Computed values

r²SCAN+U predicts that tetragonal Ni34Mn3O40 (I4/mmm) has a density of 6.40 g/cm³ and an energy above competing phases of 7 meV/atom.
r2SCAN meta-GGA predicts that Ba3Sn2O7 (I4/mmm) has a density of 6.81 g/cm³, an energy above competing phases of -1 meV/atom and a cohesive energy of 5.23 eV/atom.
r²SCAN+rVV10 predicts that triclinic SbPO2F6 (P-1) has a density of 3.65 g/cm³, an energy above competing phases of -27 meV/atom and a cohesive energy of 4.24 eV/atom.
r2SCAN meta-GGA predicts that tetragonal YPd2Si2 (I4/mmm) has a density of 7.01 g/cm³, an energy above competing phases of -70 meV/atom, a cohesive energy of 5.31 eV/atom and a states at Fermi level of 0.42 per eV per atom.
r²SCAN+rVV10 gives NiGeSb (Pbca) a density of 7.92 g/cm³, an energy above competing phases of 36 meV/atom, a cohesive energy of 4.07 eV/atom and a states at Fermi level of 0.18 per eV per atom.
r²SCAN+rVV10 predicts that hexagonal terbium tribromide (TbBr3) (P6_3/mmc) has a density of 4.40 g/cm³ and an energy above competing phases of 106 meV/atom. As measured, TbBr3 (FeCl3 type, R-3) has a density of 4.67 g/cm³.
r2SCAN meta-GGA gives tetragonal tripotassium orthovanadate (K3VO4) (I-42m) a density of 2.40 g/cm³, an energy above competing phases of 71 meV/atom and a cohesive energy of 4.62 eV/atom.
r²SCAN+rVV10 predicts that rhombohedral thallium hafnium bromide (Tl2HfBr6) (R-3) has a density of 6.25 g/cm³, an energy above competing phases of -61 meV/atom and a cohesive energy of 3.61 eV/atom.
r²SCAN+rVV10 gives ErBi (Fm-3m) a density of 10.40 g/cm³, an energy above competing phases of -306 meV/atom and a states at Fermi level of 0.12 per eV per atom.
r2SCAN meta-GGA predicts that sulvanite-type copper tantalum sulfide has a density of 5.01 g/cm³, an energy above competing phases of -64 meV/atom and a cohesive energy of 4.65 eV/atom.
r²SCAN+rVV10 gives Cd3N2 (Ia-3) (no spin) a density of 7.71 g/cm³, a cohesive energy of 2.33 eV/atom and a states at Fermi level of 0.02 per eV per atom. As measured, Cd3N2 (Ia-3) has a density of 7.67 g/cm³.
r2SCAN meta-GGA gives orthorhombic Ho2Ni2Al (Immm) a density of 8.66 g/cm³, an energy above competing phases of -10 meV/atom and a states at Fermi level of 0.55 per eV per atom.
r2SCAN meta-GGA predicts that Cr3Si-type V3Ni has a density of 7.03 g/cm³, an energy above competing phases of -41 meV/atom, a cohesive energy of 4.84 eV/atom and a states at Fermi level of 0.96 per eV per atom.
r²SCAN+rVV10 predicts that Sm16RuZn7Sb32 (I-42m) has a density of 7.66 g/cm³, an energy above competing phases of 30 meV/atom and a states at Fermi level of 0.31 per eV per atom.
r2SCAN meta-GGA gives NbMo5 (Cmmm) a density of 9.92 g/cm³, an energy above competing phases of 0 meV/atom, a cohesive energy of 5.83 eV/atom and a states at Fermi level of 0.49 per eV per atom.
r2SCAN meta-GGA gives monoclinic rubidium niobate (RbNbO3) (C2/m) a density of 4.51 g/cm³, an energy above competing phases of 15 meV/atom and a cohesive energy of 5.85 eV/atom.